DFT results

When YFe(BO$_{3}$)$_{2}$ (space group R$\bar{3}$) is calculated with DFT (PBE), the volume per atom is 11 Å^3/atom. We ran DFT (r2SCAN) on NaMn$_{4}$AsS$_{3}$ (space group P4mm) and found that its volume per atom is 22 Å^3/atom. We ran DFT (r2SCAN) on Mg$_{2}$Ni$_{3}$GaH$_{2}$ (space group P4/mmm) and found that its volume per atom is 10 Å^3/atom. When Cu2TiO3 (space group C2/m) is calculated with hybrid DFT (HSE06), the volume per atom is 12 Å^3/atom.